compound  case  theory  remark  quadrupole coupling C_Q of ⁷¹Ga [MHz]  field-gradient asymmetry η
amorphous InGaZnO4 of low density (4.75 g/cm³)  Ga atom (bonded to 3 O; to 4 O without the defect; 1.73 Å from the defect) at an O vacancy (charge 0; the missing O was bonded to 2 Ga and 1 Zn; nearest metals Zn at 1.3 Å, Ga at 1.6 Å, Ga at 1.7 Å, Ga at 3.5 Å and In at 3.8 Å)  r²SCAN  such values missed their lab check; a learned potential made the glass  14.8  0.47